Ti4C2AsSe in No. 187 was studied in GAM, where its electronic density of states near the Fermi level (within about 0.2 eV) equals 0.459 states/eV per atom.

Within DFT-r2SCAN, Lu3IrO in No. 167 is found to have an electronic density of states near the Fermi level (within about 0.2 eV) of 0.826 states/eV per atom.

Within DFT (LDA), NbRuCoAl in No. 47 is found to have an electronic density of states near the Fermi level (within about 0.2 eV) of 0.869 states/eV per atom, an average Fermi velocity of 2.808 10⁵ m/s, a spin polarisation near the Fermi level of 16.66 %, an isotropic shear modulus μ (Hill approximation) of 81.42 GPa, a polycrystalline Young's modulus (Hill) of 219.0 GPa and a largest atomic spin magnetic moment of 0.293 Bohr magnetons.

Au2Ag3 in No. 71 ([010]–[100] shear strain: +5.4%) was studied in DFT-PBEsol, where its electronic density of states near the Fermi level (within about 0.2 eV) equals 0.242 states/eV per atom, its elastic strain energy equals 7.505 meV atom⁻¹ and its shear stress τ equals 2.663 GPa.

Sc5In3 in Cmmm was studied in DFT-r2SCAN, where its electronic density of states near the Fermi level (within about 0.2 eV) equals 1.145 states/eV per atom.

CaLa2Zn6 in P6/mmm (+1.5% uniaxial strain along [0001], other dimensions held) was studied in DFT-PBEsol, where its electronic density of states near the Fermi level (within about 0.2 eV) equals 0.814 states/eV per atom.

Si5C3 in P-4m2 (at 6 GPa) was studied in vdW-DF-C09 (remark: doubtful), where its electronic density of states near the Fermi level (within about 0.2 eV) equals 0.240 states/eV per atom.

Within DFT-HSE06, MnPt4Cu3 in Pmmm is found to have an electronic density of states near the Fermi level (within about 0.2 eV) of 0.319 states/eV per atom, a spin polarisation near the Fermi level of 2.92 % and a largest atomic spin magnetic moment of 4.360 Bohr magnetons.

rocksalt zirconium mononitride ([001]–[110] shear strain: +1.5%) was studied in DFT-HSE06, where its electronic density of states near the Fermi level (within about 0.2 eV) equals 0.276 states/eV per atom and its average Fermi velocity equals 12.10 10⁵ m/s.

Hf3Ge2 in No. 127 (under biaxial strain of -3.6% in the (001) plane) was studied in DFT-PBEsol, where its electronic density of states near the Fermi level (within about 0.2 eV) equals 0.688 states/eV per atom, its elastic strain energy equals 40.88 meV atom⁻¹ and its mean biaxial stress (tension positive) equals -10.72 GPa.

Within DFT-PBEsol, BaHfAs2 in No. 194 is found to have an electronic density of states near the Fermi level (within about 0.2 eV) of 0.198 states/eV per atom.

Within DFT-HSE06, TiNiCu2 in No. 11 is found to have an electronic density of states near the Fermi level (within about 0.2 eV) of 0.308 states/eV per atom.